First-principles data

DFT-LDA predicts that CoRuPd4Al6 in I4/mmm has a density of electronic states g(E) within roughly 0.4 eV on either side of the Fermi level of 0.323 states/eV per atom. HSE06 hybrid DFT predicts that SrLaAgCu in F-43m (remark: doubtful: it includes the strain energy of another functional's geometry) has a ΔE$_f$ of -0.12 eV/atom. HSE06+D3(BJ) gives MoVS$_4$ in Pm, No. 6 a calculated bandgap energy of 0.00 eV. SCAN predicts that CrHfN in P4/nmm, No. 129 has a ΔE$_f$ of -1.28 eV/atom. DFT (PBEsol) predicts that PdCa$_2$N$_2$ in I4/mmm, No. 139 has an intrinsic resistivity at 300 K of 36.3 uOhm cm. r2SCAN meta-GGA gives CrSi in P213 a density of electronic states g(E) within roughly 0.2 eV on either side of the Fermi level of 0.960 states/eV per atom. r2SCAN+D3(BJ) predicts that BiSc$_2$KO$_6$ in R3, No. 146 (at 8 GPa) has a volume of 12.6 Å³ per atom. MACE-MPA-0 (machine-learned potential) gives Cd$_4$BeSe$_5$ in I$\bar{4}$, No. 82 (remark: without LO-TO splitting) a highest optical phonon frequency at Γ of 420 1/cm. HSE03 predicts that InTaO4 in C2/m (on the lattice of InVO4) has a calculated min. direct gap of 5.287 eV. DFT-LDA gives LaO (lanthanum monoxide) in I$\bar{4}$3m, No. 217 a calculated bandgap energy of 0.00 eV. When LaO (NaCl type, Fm-3m) is measured, the band gap is 0 eV (metallic, no gap). WC gives AlBNP in Pmc2$_1$, No. 26 (+3% biaxial strain in the (100) plane, other dimensions held) a calculated min. direct gap of 0.954 eV. DFT-LDA predicts that LaMg$_2$As$_2$ in P$\bar{3}$m1, No. 164 has a lowest zone-centre optic mode frequency (negative when imaginary) of 120.9 1/cm. r2SCAN+D3(BJ)-ATM predicts that TiZrS$_4$Br$_4$ in C2, No. 5 has a hole conductivity effective mass (directional harmonic mean) of 2.772 m_0, a highest Γ-point phonon frequency of the simulation cell of 574.7 1/cm and an alloy formation enthalpy from the C2/m parent compounds ZrS$_2$Br$_2$ and TiS$_2$Br$_2$ of 5.215 meV atom⁻¹. r2SCAN meta-GGA predicts that Nb$_2$Li$_2$Se$_3$O in P3m1, No. 156 has a ΔE$_f$ of -1.38 eV/atom. DFT (PBEsol) gives AlZnY$_2$ in Fm$\bar{3}$m, No. 225 an intrinsic resistivity at 300 K of 33.1 uOhm cm. SevenNet-l3i5+D3(BJ) (machine-learned potential) predicts that ZnSiN$_2$ (zinc silicon nitride) in R3m, No. 160 has an elastic modulus C$_{44}$ of 70.03 GPa, a Voigt-Reuss-Hill Poisson ratio ν$_{VRH}$ of 0.310, a v$_L$ (polycrystal) of 8.033 km/s, a transverse wave speed c$_T$ in a polycrystalline solid of 4.216 km/s and a θ$_D$ from the mean sound velocity of 641.6 K.